Simulation summary

Task: estimate the SG4 result for Tl3RbSi2Se6 in P1, no. 1 (remark: doubtful: it includes the strain energy of another functional's geometry).
Answer: energy of formation -0.55 eV/atom

Task: estimate the r²SCAN result for Ga3NPAs in Imm2, no. 44.
Answer: energy of formation -0.31 eV/atom